First-principles data

[DD-PBE0 on HSE06 geometries] hexagonal lanthanum oxide, lanthanum-site carbon, charge +3, spin 1, about C1 symmetry, nucleus: La with 7 O at 2.29 to 2.71 Å, 6.38 Å from the atom with the most spin (remark: a lower, rearranged state exists; not fully relaxed; the isotropic part lacks core polarization): A_iso(¹³⁹La) = 3.89 MHz, ¹³⁹La dipolar hyperfine term A_dip (A∥ = A_iso + 2A_dip) = 17.6 MHz
[DFT-HSE06] α-alumina, aluminum-site lanthanum, charge +2, spin 1, about C1 symmetry, nucleus: La with 10 O at 2.13 to 3.02 Å, part of the defect, 4.14 Å from the atom with the most spin (remark: the isotropic part lacks core polarization): A_iso(¹³⁹La) = 70.6 MHz, ¹³⁹La dipolar hyperfine term A_dip (A∥ = A_iso + 2A_dip) = 21.6 MHz